## CuLaGeN (space group P4/nmm), (111) facet
RPBE results
adsorption energy of N by RPBE: 0.68 eV